Simulation summary

| Formula | Space group | Theory | Result |
|---|---|---|---|
| SrYAgTe2Se | Cmcm | HSE06 with spin–orbit coupling | ni(600 K) 5.7e+13 cm⁻³ |
| TlHgAsS3 | Cmce | HSE06 with spin–orbit coupling | ni(900 K) 4e+14 cm⁻³ |